La2(CN2)3 in R-3c
functional: DFT (r2SCAN)
valence-band hole effective mass within the ab plane: 8.2 mₑ
hole effective mass along the c axis: 1.5 mₑ

MgZnCoF6 in P-31c
functional: r²SCAN+U
valence-band hole effective mass within the ab plane: 45 mₑ

MnGa2Se4 in I-42m
functional: DFT (r2SCAN)
valence-band hole effective mass within the ab plane: 0.72 mₑ
hole effective mass along the c axis: 19 mₑ

Sr2Mg3H10 in C2/m
functional: DFT (r2SCAN)
hole effective mass at 2° from the c axis: 0.78 mₑ
hole effective mass along the b axis: 1.4 mₑ
hole effective mass at 2° from the a* axis: 3.0 mₑ

C16H13N3O in Pc
functional: r²SCAN+rVV10
m*_h (16° off [10−1]): 8.8 mₑ
hole effective mass along the b axis: 12 mₑ
hole effective mass m_h* at 22° from the (001) normal: 35 mₑ

Fr2KZrOF5 in I4mm
functional: DFT (r2SCAN)
valence-band hole effective mass within the ab plane: 2.5 mₑ

CuHgSBr in Pbam
functional: DFT (r2SCAN)
hole effective mass along the c axis: 0.54 mₑ
hole effective mass along the a axis: 10 mₑ

Na2PbHgBr6 in R3
functional: r²SCAN+rVV10
valence-band hole effective mass within the ab plane: 1.8 mₑ
hole effective mass along the c axis: 1.3 mₑ